gaseous MoF⁻ (quintet, anion of: molybdenum monofluoride) was studied in ωB97X-D3(BJ) (remark: a ground state's spin is unsure), where its Mo-F internuclear distance equals 1.946 Å. Within PBEsol on r2SCAN geometries, the model's 2 O atoms bonded to two Zr in the amorphous ZrO2 in a stack of amorphous ZrO$_2$ capacitor with TiN(001) electrodes and 5.2 excess O atoms per nm² (remark: atoms' shifts narrowly missed their lab check; one small model of the interface; the shift's zero is unsure by a few tenths of an eV) is found to have an O 1s ΔBE (initial state, mean) vs. the a-ZrO$_2$ average at 3–5.5 Å from the metal of -0.36 eV, a minimum O 1s initial-state CLS with respect to the average line position 3–5.5 Å from the metal in a-ZrO$_2$ of -0.57 eV and a maximum initial-state O 1s binding energy minus the mean value in the amorphous ZrO$_2$ layer 3–5.5 Å from the metal of -0.15 eV. Within LAK on r2SCAN geometries, a Zn atom (neighbours O at 1.89, 1.90 and 1.95 Å; nearest metal Zn at 3.11 Å; 2.48 Å from the defect) at an O vacancy (charge +2; the missing O was bonded to 1 In and 3 Zn; nearest metals In at 1.6 Å, Zn at 2.5 Å, Zn at 2.5 Å, Zn at 2.7 Å and Ga at 3.0 Å) in amorphous In-Ga-Zn-O (In:Ga:Zn = 1:1:4) (remark: such values missed their lab check; a learned potential made the glass) is found to have an electric quadrupole interaction constant C_Q(⁶⁷Zn) of 50.7 MHz and an EFG asymmetry parameter η of 0.15. the aqueous equilibrium [Bi(H2O)8]³⁺ + C2O4²⁻ ⇌ [Bi(C2O4)(H2O)6]⁺ + 2 H2O (ligand, in any protonation state: oxalate) was studied in PBE0-D3(BJ)/SMD//B3LYP-D4 with no outer waters (remark: the same calculation in ωB97M-V/SMD missed its lab check; the method's mean absolute error on like measurements is 8.8 log units), where its base-10 logarithm of the binding constant K at 25 °C equals 19.7. Co(CH$_2$CHCH)* dissociation to Co* + CH$_2$CHCH* over Si-terminated CoSi$_2$(111) was studied in optB88-vdW//rev-vdW-DF2 (remark: the same calculation in rev-vdW-DF2 missed its lab check; the barrier may be too low, as DFT didn't follow the whole path), where its activation barrier relative to the adsorbed reactant equals 0.65 eV. Within PBEsol on r2SCAN geometries, the recoil ejection of CH3 from the surface of α-cristobalite SiO2(101) with 4.9 Si-CH3 per nm² (kick along the outward normal to the group CH3 as a whole, which has 1 C-Si bond to the surface and whose C lies 0.70 Å below the highest atom, 1.63 nm² cell at 0 K) (remark: not checked against measurements) is found to have a rigid separation energy of neutral CH$_3$ from the surface (no atoms relaxed) of 4.81 eV. Within PBEsol, a 3-atom Mo cluster on bare Si(100), with buckled dimers (p(2×2)) (unreacted with the surface) (remark: the same calculation in r2SCAN+rVV10 missed its lab check; an atom lies within the surface; may include a change of the surface itself; rests on an intact structure that is metastable against reacting with the surface; the flat form isn't level) is found to have an energy of the heaped or upright form less the flat-lying form of -0.34 eV. polar Pca2₁ ZrO$_2$ containing Sr on 3.12% of cation sites together with compensating O-site vacancies on 1.56% of O sites (stress-free, one quasi-random Zr31SrO63 cell) was studied in r2SCAN+rVV10, where its mean Born charge of strontium equals 2.65 e, its mean Born charge of zirconium equals 5.35 e and its mean Born charge of oxygen equals -2.67 e. An In atom (bonded to 6 O; to 5 O without the defect; 3.78 Å from the defect) at an O vacancy (charge 0; the missing O was bonded to 1 In, 1 Ga and 2 Zn; nearest metals Ga at 1.7 Å, Zn at 1.8 Å, Zn at 1.9 Å, In at 2.6 Å and Ga at 3.3 Å) in amorphous In-Ga-Zn oxide (In:Ga:Zn = 3:1:2) was studied in r2SCAN (remark: such values missed their lab check, which had only other elements; a learned potential made the glass), where its QCC C_Q for In-115 equals 264 MHz and its EFG asymmetry parameter η equals 0.68. the dissociation of adsorbed NO into adsorbed N and O on Cu(111) was studied in RPBE//rev-vdW-DF2, where its activation barrier relative to the adsorbed reactant equals 1.83 eV. the elementary step SiCl₂CH₃* + * → SiClCH₃* + Cl* on Mo₃Si(110) with Si termination was studied in rev-vdW-DF2 (remark: not checked against measurements), where its reaction energy for separately adsorbed reactants and products equals 0.02 eV. Within PBEsol, adsorbed atomic H on the (110) surface of Mo [Im-3m] (unreconstructed, with the step along [1-11], on the vicinal (5 4 -1) surface with terraces 11.5 Å wide, one H per 8.1 Å of step, with H at the step, bonded to 2 Mo of the step's edge and 1 Mo of the step's foot) (remark: not checked against measurements) is found to have a ΔE vs. lowest-energy terrace site of 0.06 eV. A freestanding (0001) thin film (t = 1.71 nm) of Ru [P6$_3$/mmc] (8 atomic layers, with 7.9 H atoms/nm² adsorbed in an ordered layer on the top face) was studied in RPBE on rescaled r2SCAN geometries (remark: not checked against measurements), where its [E(slab + n H) − E(slab) − (n/2) E(H$_2$)]/n without ZPE equals -0.47 eV. Within rev-vdW-DF2//r2SCAN+rVV10, the reaction Si-H* + Hf(NMe2)4 → Si-NMe2* + HfH(NMe2)3 (Hf(NMe2)4 = tetrakis(dimethylamido)hafnium) on H-terminated 4H-SiC(0001) (one H per surface Si atom) (0.98 nm² cell) (remark: r2SCAN+rVV10 missed its lab check on barriers; on the hexagonally stacked one of this polytype's two terraces) is found to have an activation barrier from the adsorbed state of 2.06 eV and a transition-state energy referenced to the reactants at infinite separation of 1.50 eV. An In atom (bonded to 6 O; 2.59 Å from the defect) at an O vacancy (charge +2; the missing O was bonded to 2 In, 1 Ga and 1 Zn; nearest metals Zn at 2.2 Å, In at 2.5 Å, In at 2.6 Å, Ga at 3.0 Å and Ga at 3.3 Å) in amorphous InGaZnO4 of low density (5.53 g/cm³) was studied in r2SCAN (remark: such values missed their lab check, which had only other elements; a learned potential made the glass; includes a lasting rearrangement of the glass), where its QCC C_Q for In-115 equals -255 MHz and its EFG asymmetry parameter η equals 0.79. A vacancy of O next to a vacancy of O in monoclinic HfO2 [P21/c] (charge -2, on the O site with 4 Hf at 2.14 to 2.25 Å) was studied in r2SCAN (remark: such values missed their lab check; the ground state's spin is unsure), where its O 1s ΔBE (initial state, defective minus perfect crystal, 2-atom average at 2.8 Å from the defect center) equals -0.42 eV, its O 1s ΔBE (initial state, defective minus perfect crystal, 2-atom average at 2.9 Å from the defect center) equals -0.39 eV, its O 1s ΔBE (initial state, defective minus perfect crystal, 2-atom average at 3.0 Å from the defect center) equals -0.30 eV, its O 1s ΔBE (initial state, defective minus perfect crystal, 2-atom average at 3.3 Å from the defect center) equals -0.52 eV, its initial-state O 1s core-level binding energy shift relative to the pristine crystal, averaged over 2 atoms at 3.9 Å from the defect center (lower value of 2 inequivalent site types at that distance) equals -0.58 eV and its O 1s BE(defective) − BE(pristine), initial state only, 2-atom mean for the higher-valued of 2 kinds of site at 3.9 Å from the defect centre equals -0.35 eV. An O atom (bonded to 1 In, 1 Ga and 1 Zn; 3.17 Å from the defect) at an O vacancy (charge 0; the missing O was bonded to 1 In, 1 Ga and 1 Zn; nearest metals In at 1.4 Å, Zn at 1.9 Å, Zn at 2.7 Å, Ga at 3.1 Å and In at 3.4 Å) in amorphous In-Ga-Zn-O (In:Ga:Zn = 4:2:3) was studied in r2SCAN (remark: not checked against measurements; a learned potential made the glass; with the core hole its sign may differ), where its initial-state ΔBE(O 1s) vs. the O mean in the defect-free film equals -0.33 eV and its initial-state oxygen 1s core-electron binding energy minus that of the same atom without the defect equals -0.21 eV. one W atom on a free-standing 1H-MoS$_2$ sheet with an O impurity on one S site of the upper surface (where it lands from above, in a periodic sheet of 81 atoms) was studied in r2SCAN+rVV10, where its HOMO level, with the atom-side vacuum level as zero equals -5.00 eV and its E$_{LUMO}$ − E$_{vac}$ (atom side) equals -4.38 eV. Within ωB97M-V//PBE0-D3(BJ), the gas-phase reaction RuO3 → RuO2 + O (remark: not checked against measurements; unsure, as CCSD(T) disagrees) is found to have a reaction enthalpy at 298 K of 377.0 kJ/mol. gaseous CFI (name: fluoroiodomethylene) was studied in ωB97M-V//ωB97X-D3(BJ), where its ΔE for cation relaxation from the neutral equilibrium structure equals -0.58 eV and its negative-ion energy change on relaxing from the neutral's geometry equals -0.44 eV. Within transition-state theory on r2SCAN+rVV10, the reaction Si-N + H2O → Si-OH + H-N of one molecule with one Si-N bond in Si$_4$O$_5$N$_2$ glass (at one 1.75 Å bond picked for a low transition state, with the attacked Si bonded to 2 O and 2 N, and the leaving N to 3 Si at angles of 115° and 129° to the bond) (remark: not checked against measurements; a learned potential made the glass; the attacked bond doesn't fully break; no tunnelling or back reaction) is found to have a log10 of the pre-exponential factor in s⁻¹ at 900 °C, including the zero-point contribution of 13.0. An In atom (bonded to 5 O at 2.08 to 2.18 Å) in amorphous In-Ga-Zn oxide (In:Ga:Zn = 2:2:1) (defect-free, quenched sample 4) was studied in LAK on r2SCAN geometries (remark: such values missed their lab check, which had only other elements; a learned potential made the glass), where its QCC C_Q for In-115 equals 224 MHz. Within r2SCAN+rVV10, Y-doped wurtzite GaN with Y on 33.3% of cation sites ((0001) film at -1% biaxial strain, one quasi-random Ga32Y16N48 cell) is found to have a mean Ga charge state from Bader partitioning, positive for electron loss of 1.62 e, a mean Y charge state from Bader partitioning, positive for electron loss of 1.97 e and a mean N charge state from Bader partitioning, positive for electron loss of -1.74 e. Within r2SCAN+rVV10, polar orthorhombic (Pca21) ZrO2 with Ga on 3.12% of the cation sites and Ta on 3.12% of the cation sites (stress-free, one quasi-random Zr30GaTaO64 cell, single domain, axis 1 the long one and 3 along the polarization as counted from fluorite) is found to have a clamped-ion term e33^(0) of 0.65 C/m2, an internal-strain contribution to the piezoelectric constant e33 of -2.44 C/m2 and an unrelaxed-ion elastic constant C33 of 429 GPa. Within transition-state theory on optB88-vdW//r2SCAN+rVV10, the reaction O-H* + MoCl5 → O-MoCl4* + HCl at a full inhibitor layer of trichloro(propyl)silane (bound by Si(nPr)Cl3 + H* → SiC3H7Cl2* + HCl; 2.7 per nm²), less one molecule per cell, on a-Al$_2$O$_3$ slab with 7.2 surface OH per nm² (1.11 nm² cell, gas at 10 Pa) (remark: not checked against measurements; one patch of a glass that a learned potential made; the slab has a lower form; with estimated vibrations) is found to have an Arrhenius parameter E$_a$ for the rate constant from the adsorbed state at 400 °C of 1.10 eV, a log10(k/s⁻¹) from the adsorbed state at 400 °C of 5.0, a log10 of the rate constant of the reverse reaction in s⁻¹ at 400 °C of 9.4 and a log10 of the reaction probability per impingement at T = 400 °C of -2.7. Bis(ethylcyclopentadienyl)ruthenium adsorbed on a full inhibitor layer of acetylacetone (enol) (bound by Hacac → C5H7O2* + ½ H2; 3.4 per nm²) on bare TiN(100) (1.78 nm² cell) was studied in transition-state theory on optB88-vdW//r2SCAN+rVV10 (remark: not checked against measurements; its electronic state is in doubt; with estimated vibrations), where its decadic logarithm of the molecular desorption rate constant in s⁻¹ at 150 °C equals 10.3, its decadic logarithm of the molecular desorption rate constant in s⁻¹ at 250 °C equals 11.8 and its decadic logarithm of the molecular desorption rate constant in s⁻¹ at 350 °C equals 12.8. Within PBE0-D3(BJ)/SMD//B3LYP-D4 with 12 explicit outer waters, the aqueous equilibrium [TeCl(OH)3(H2O)2] + Cl⁻ + H⁺ ⇌ [TeCl2(OH)2(H2O)] + 2 H2O (remark: not checked against measurements, and ωB97M-V/SMD's mean absolute error on binding constants is 1.8 log units) is found to have a log_10 K (25 °C) of -3.3. Within PBEsol on r2SCAN+rVV10 geometries, a (001)-oriented SrRuO$_3$/P4mm-PbTiO$_3$/SrRuO$_3$ heterostructure with RuO$_2$-terminated electrodes under short-circuit boundary conditions (17 cation planes thick, ending in PbO, at -2% biaxial strain, cubic perovskite SrRuO3 strained to fit the film, abrupt single-domain model) (remark: not checked against measurements; sensitive to spin; carriers spilled into the film in r2SCAN+rVV10, so barriers and fields reflect a pinned band edge, not the interface) is found to have an E$_z$ in the film (+z along the out-of-plane polarization) of -4.5 MV/cm. A Zn atom (neighbours O at 1.94, 1.98 and 2.12 Å; H at 1.66 Å; nearest metal Zn at 2.89 Å; 1.66 Å from the defect) at an O vacancy holding one H (charge +1; as H on metal; the missing O was bonded to 1 Ga and 2 Zn; nearest metals Zn at 1.7 Å, Zn at 1.8 Å, Ga at 2.6 Å, Zn at 3.1 Å and Ga at 3.2 Å) in amorphous In-Ga-Zn-O (In:Ga:Zn = 1:1:2) was studied in HSE06 on r2SCAN geometries (remark: such values missed their lab check; a learned potential made the glass), where its electric quadrupole interaction constant C_Q(⁶⁷Zn) equals 20.1 MHz and its EFG asymmetry parameter η equals 0.68. Within r2SCAN-D4//ωB97X-D3(BJ), the gas-phase dissociative ionization e⁻ + Hf(NMe2)2(OEt) → Hf(NMe2)(OEt) + NMe2⁺ + 2 e⁻ (remark: not checked against measurements; a ground state's spin is unsure; the ion is taken intact, though it has a lower isomer) is found to have a thermochemical threshold at 0 K of 12.57 eV. A pair made of F at the O position and the O vacancy in monoclinic Ga$_2$O$_3$ (in the lowest form on its migration path) was studied in PBEsol (remark: a rival form or path lies close; not checked against measurements), where its relaxation volume in charge state +1 with the Fermi level at the valence band maximum equals -2.2 Å³ and its ΔV$_{rel}$ (q = +1, E$_F$ = E$_C$) equals 5.1 Å³. Within B3LYP-D4/C-PCM with 12 explicit outer waters, the [PbF$_4$(H$_2$O)]²⁻ dianion in the aqueous phase (square pyramidal, singlet) is found to have a d$_{avg}$(Pb–F) of 2.395 Å, an average Pb–O distance to the coordinated water molecules of 2.920 Å, a number of H-bonds donated by the solute to the outer waters of 2 and a number of H-bonds accepted from outer-shell waters of 8.